When ZrS2Br2 (C2/m) is calculated with PET-OMat-S+D3(BJ) (machine-learned potential), the shear modulus (Hill average) is 12.65 GPa, the Young's modulus (Hill average) is 31.83 GPa and the Poisson's ratio (Hill average) is 0.258.